When ScTi2Zn6 [P6/mmm] is calculated with HSE06 hybrid DFT, the density of states within about 0.2 eV of the Fermi energy is 0.492 states/eV per atom. When RhCoPt<sub>2</sub> [R-3m] is calculated with DFT-LDA, the calculated VBM–CBM gap is 0.00 eV. We ran rVV10 on Pd<sub>4</sub>Se<sub>2</sub>Te<sub>5</sub>S [P1] and found that its formation energy from the elements is -0.25 eV atom⁻¹. When the (010) surface of La3Au2As4 [C2/m] (8.4 Å film) is calculated with r2SCAN meta-GGA, the E<sub>vac</sub> − E<sub>F</sub> is 4.05 eV. We ran HSE06 hybrid DFT on V<sub>8</sub>Mo<sub>3</sub> [C2/m] (remark: doubtful: it includes the strain energy of another functional's geometry) and found that its formation energy from the elements is -0.09 eV atom⁻¹. We ran r2SCAN meta-GGA on a neutral Fr vacancy in Fr2NbSeBr5 [I4mm] (36-atom cell, from the pure elements) and found that its formation enthalpy is 5.01 eV. When the Fe<sub>2</sub>Zr<sub>3</sub>Si<sub>4</sub> (010) surface [C2/m] (slab thickness = 7.8 Å) is calculated with SevenNet-0 (machine-learned potential), the surface energy γ is 1.98 J m-2. When NbMo4 [I4/m] is calculated with GGA-PBEsol, the density of states within about 0.2 eV of the Fermi energy is 0.529 states/eV per atom, the Voigt–Reuss–Hill shear modulus is 116.9 GPa, the polycrystalline Young's modulus (Hill) is 305.1 GPa, the elastic stiffness coefficient c<sub>11</sub> is 430.0 GPa, the elastic stiffness coefficient c<sub>12</sub> is 197.4 GPa and the elastic stiffness coefficient c<sub>13</sub> is 156.0 GPa. When the (110) surface of Fe4RhPd4 [I4/mmm] (11.2 Å film) is calculated with BLYP, the net spin moment is 1.60 μ_B/atom. When the (100) surface of AuAg8 [I4/mmm] (17.2 Å film) is calculated with HSE06 hybrid DFT (remark: doubtful: it includes the strain energy of another functional's geometry), the surface energy γ is 0.94 J m-2. We ran r2SCAN meta-GGA on the Ta<sub>3</sub>Nb<sub>2</sub>C<sub>5</sub> (010) surface [Immm] (slab thickness = 6.7 Å) and found that its E<sub>vac</sub> − E<sub>F</sub> is 3.46 eV. We ran r2SCAN meta-GGA on substitutional gold on the nickel site (6-fold site) in LaNiIn [P31m] (substituted fraction x = 1/9) and found that its unit-cell parameter a is 7.632 Å, its lattice parameter c is 4.057 Å, its mean dopant–neighbour distance over the 6 closest atoms is 2.852 Å and its change in cell volume per atom is 1.733 %. We ran PET-OMat-S (machine-learned potential) on the (001) surface of Ta4NbC4 [I4/m] (6.7 Å film) and found that its surface energy γ is 1.69 J m-2. We ran vdW-DF3-opt2 on a two-dimensional structure of Sn<sub>2</sub>Te<sub>3</sub> [Pnma] (1 ML) and found that its cleaving energy is 0.50 J m-2. We ran r²SCAN+SOC on Ca substituting for Mg in Ba2MgAg7 [P-4m2] (1 in 4) and found that its density of states within about 0.4 eV of the Fermi energy is 0.386 states/eV per atom. We ran r²SCAN+D3(BJ) on a sheet of Sb6S3Se2Te4 [Cm] (2 layers) (remark: doubtful) and found that its electron affinity is 4.35 eV. When the K<sub>2</sub>AgVS<sub>4</sub> (010) surface [Fddd] (slab thickness = 9.6 Å) is calculated with HSE06 hybrid DFT, the electron affinity is 3.81 eV. When the (11-20) surface of Al5As3Sb2 [R3m] (8.3 Å film) is calculated with GGA-PBEsol, the surface energy γ is 0.65 J m-2. We ran r2SCAN meta-GGA on a neutral Y-on-In antisite (site 2 of 2) in CsYIn2Br6 [R3] (30-atom cell, from the pure elements) and found that its formation enthalpy is -0.24 eV. We ran HSEsol on a neutral zinc vacancy (next to 2 Pd and 10 Zn) in PdZn<sub>7</sub> [Fm-3m] (32-atom host supercell) and found that its density of states within about 0.4 eV of the Fermi energy is 0.204 states/eV per atom. We ran HSE06 hybrid DFT on Ba<sub>2</sub>Ga<sub>3</sub>Si [P-6m2] and found that its density of states within about 0.2 eV of the Fermi energy is 0.439 states/eV per atom. We ran EAM (force field) on the Fe<sub>4</sub>Pt<sub>2</sub>Pd<sub>2</sub>Ni (100) surface [C2/m] (slab thickness = 16.1 Å) and found that its surface energy γ is 2.17 J m-2. We ran GGA-PBEsol on the TlCrVI<sub>6</sub> (11-20) surface [P312] (slab thickness = 3.5 Å) (remark: doubtful: a label or description may not fit the structure that was computed) and found that its surface energy γ is 0.20 J m-2. When a neutral arsenic vacancy in Y<sub>10</sub>Sn<sub>3</sub>As<sub>3</sub> [P-62m] (32-atom host supercell) is calculated with r2SCAN meta-GGA, the density of states within about 0.4 eV of the Fermi energy is 0.754 states/eV per atom. We ran BLYP on the RbTlS (11-20) surface [P3m1] (slab thickness = 10.7 Å) and found that its calculated minimum direct band gap is 1.616 eV. When substitutional silver on the tin site in columbite-type SnO<sub>2</sub> (substituted fraction x = 1/8) is calculated with GGA-PBEsol (remark: doubtful: the cell isn't fully relaxed), the substitutional energy is 6.72 eV. When MgZr<sub>3</sub> [P4/mmm] is calculated with rSCAN, the density of states within about 0.4 eV of the Fermi energy is 0.935 states/eV per atom. We ran HSE06 hybrid DFT on the GaPbIO<sub>6</sub> (11-20) surface [P312] (slab thickness = 7.8 Å) and found that its calculated VBM–CBM gap is 3.54 eV. When the MnAuO<sub>3</sub> (100) surface [P2<sub>1</sub>/m] (slab thickness = 4.4 Å) is calculated with GGA-PBEsol (remark: not the ground state), the net spin moment is 0.80 μ_B/atom. We ran GGA-PBEsol on a neutral nickel-on-platinum antisite defect in Fe<sub>3</sub>PtPdNi<sub>3</sub> [P4mm] (32-atom cell, chemical potentials of the pure elements) and found that its formation enthalpy is 0.52 eV. We ran r²SCAN+rVV10 on a two-dimensional structure of ZrMoS<sub>2</sub>Te<sub>2</sub> [Cm] (1 ML) (remark: doubtful) and found that its E<sub>vac</sub> − E<sub>F</sub> is 5.82 eV. When substitutional chlorine on the astatine site in Fr<sub>2</sub>ThAt<sub>6</sub> [Fm-3m] (substituted fraction x = 1/24) is calculated with r2SCAN meta-GGA, the substitutional energy is -1.08 eV.